Simulation summary

amorphous SiO2 with 4.1 OH per nm², reaction O-H* + MoOCl4 → O-MoOCl3* + HCl, 1.45 nm² cell, gas at 10 Pa by transition-state theory on r²SCAN+rVV10 (remark: this method missed its lab check on sticking probabilities; one patch of a glass that a learned potential made; the slab has a lower form) -> log10 of the site-normalized net reaction rate in s⁻¹ at 150 °C, with competing channels neglected 3.2, log10 of the site-normalized net reaction rate in s⁻¹ at 250 °C, with competing channels neglected 3.0, log10 of the site-normalized net reaction rate in s⁻¹ at 350 °C, with competing channels neglected 2.6, log10 of the site-normalized net reaction rate in s⁻¹ at 450 °C, with competing channels neglected 2.1